Q: What does DFT-r2SCAN give for Si: the Si(001) surface with 4 O and 1 H added, structure 9b4cf2?
A: The energy relative to the initial configuration is -0.17 eV.